{"compound": "tetragonal PtBaGe3(100) surface", "space_group": "I4mm", "system": "6.8-Å-thick slab", "method": "PBEsol", "work function [eV]": 3.73}
{"compound": "Mn6Ga5Al", "space_group": "Cmmm", "system": "(010) surface, 11.4 Å film", "method": "PBEsol", "work function [eV]": 4.55}
{"compound": "BaAgGa3", "space_group": "I4mm", "system": "(100) surface, 9.0 Å film", "method": "HSEsol", "work function [eV]": 3.39}
{"compound": "cubic Ga12Mn(001) surface", "space_group": "Im-3", "system": "11.2-Å-thick slab", "method": "HSE12s", "remark": "doubtful", "work function [eV]": 4.15}
{"compound": "hexagonal Zn2IrY3Mg3(10-10) surface", "space_group": "P-62m", "system": "6.2-Å-thick slab", "method": "optB88-vdW", "work function [eV]": 3.14}
{"compound": "LuMg2 Laves phase(10-10) surface", "system": "15.4-Å-thick slab", "method": "HSE06", "work function [eV]": 3.42}
{"compound": "HfZrCS", "space_group": "R3m", "system": "(11-20) surface, 8.4 Å film", "method": "HSE06", "work function [eV]": 3.40}
{"compound": "monoclinic AgCoY4(100) surface", "space_group": "C2/c", "system": "8.1-Å-thick slab", "method": "HISS", "remark": "doubtful: the cells may differ in a second way, such as a distortion that only some of them made, so their differences needn't come from the stated change", "work function [eV]": 3.19}